Simulation summary

formula  method  remark  result
film of hafnium(101̄0) on SrZn₂P₂(101̄1)  r²SCAN+rVV10 with HSE06 band edges  this method failed a lab check: a barrier's change between two metals on one substrate  Schottky barrier Φ_n 0.26 eV; Schottky barrier Φ_p 1.18 eV
R-3m Ti5Al2C3(0001) on Pmc21 InGaN2(100) [wurtzite (11-20)]  r²SCAN+rVV10  this method failed a lab check: work of separation  W_sep 4.25 J m-2
AlInP₂(112) [zincblende (110)] with a Ga₂AsP(112) [zincblende (110)] overlayer, lattice match 2  HSE  not checked against measurements  valence band offset (Ga₂AsP relative to AlInP₂) 0.41 eV; conduction band offset (Ga₂AsP relative to AlInP₂) -0.01 eV
largely disordered Al3Pb on amorphous HfO2 with 7 O/nm² between them  r²SCAN with HSE06 band edges  a learned potential made the glass; doubtful  Schottky barrier Φ_p 4.381 eV